Computed values

We ran r2SCAN+rVV10 on orthorhombic MgCd3Te4 (No. 38) and found that its elastic constant (C44) is 19.1 GPa, its elastic constant (C55) is 19.1 GPa and its elastic constant (C66) is 7.9 GPa. We ran r2SCAN on trigonal AlRuIrO6 (No. 163) and found that its site moments (Ru) is 1.12 μB, its site moments (Ir) is -0.07 μB and its site moments (O) is 0.09 μB. We ran r2SCAN+rVV10 on rhombohedral La8As3TeSe4 (No. 166) and found that its wavelength (dip in reflectance) is 730 nm and its reflectance (dip in reflectance) is 7 %. We ran r2SCAN on tetragonal LaMnAs2 (No. 139) and found that its nearest neighbours (Mn–As) is 2.57 Å, its nearest neighbours (As–As) is 2.92 Å and its nearest neighbours (La–As) is 3.03 Å. We ran r2SCAN on hexagonal GaAl2C (No. 194) and found that its shear modulus is 58.5 GPa, its Young's modulus is 150 GPa, its Poisson ratio is 0.28, its density is 4.22 g/cm³, its hydrostatic bulk modulus is 114 GPa and its universal anisotropy index is 3.5. When rhombohedral Cs4PmAc3S8 (No. 166) is calculated with r2SCAN+rVV10, the formation energy is -2.17 eV per atom. When Cs4AgAuF (P21/m) is calculated with r2SCAN, the mean Bader charge (Cs) is 0.70 e, the mean Bader charge (Ag) is -0.92 e, the mean Bader charge (Au) is -1.00 e and the mean Bader charge (F) is -0.89 e. We ran r2SCAN on CaMgBe2H8 (P-3) and found that its nearest neighbours (Be–H) is 1.41 Å, its nearest neighbours (Mg–H) is 1.90 Å and its nearest neighbours (Ca–H) is 2.46 Å. When tetragonal La2AgSb4 (No. 115) is calculated with r2SCAN+rVV10, the mean Bader basin volume (La) is 23.0 Å³, the mean Bader basin volume (Ag) is 21.6 Å³ and the mean Bader basin volume (Sb) is 33.7 Å³. We ran r2SCAN+rVV10 on triclinic C6H7BrClN (No. 2) and found that its mean Bader charge (C) is 0.06 e, its mean Bader charge (H) is 0.26 e, its mean Bader charge (N) is -1.18 e, its mean Bader charge (Br) is -0.74 e and its mean Bader charge (Cl) is -0.25 e. When orthorhombic La2Rh3Ga5 (No. 72) is calculated with r2SCAN, the permittivity at 633 nm (ε1) is -1.1 and the permittivity at 633 nm (ε2) is 17. We ran r2SCAN on monoclinic CaEu2Al2Ge4 (No. 12) and found that its electrons per atom (filled shells, Ge 4s) is 1.3, its band centre from the Fermi level (filled shells, Ge 4s) is -8.69 eV, its electrons per atom (filled shells, Ge 4p) is 3.1 and its band centre from the Fermi level (filled shells, Ge 4p) is -2.74 eV. When SrCa3Au (Pm-3m) is calculated with r2SCAN, the plasma frequency is 3.21 eV, the rms Fermi velocity is 5.57 ×10⁵ m/s, the resistivity times mean free path is 27.7 ×10⁻¹⁶ Ω m² and the spin polarisation of current is 7 %. When C11H11N3S2 (P-1) is calculated with r2SCAN+rVV10, the electrons per atom (filled shells, S 3p) is 4.1 and the band centre from the valence band top (filled shells, S 3p) is -2.56 eV. When orthorhombic Ba3GaSb3 (No. 62) is calculated with r2SCAN+rVV10, the bulk over shear modulus is 1.84, the longitudinal sound speed is 3.36 km/s, the transverse sound speed is 1.89 km/s, the mean sound speed is 2.10 km/s, the Debye temperature is 185 K and the minimum lattice thermal conductivity is 0.35 W/(m K). We ran r2SCAN on K4(H3AsO4)(HSO4)2(SO4) (P-1) and found that its nearest neighbours (H–O) is 1.00 Å, its nearest neighbours (S–O) is 1.46 Å, its nearest neighbours (As–O) is 1.64 Å and its nearest neighbours (K–O) is 2.68 Å.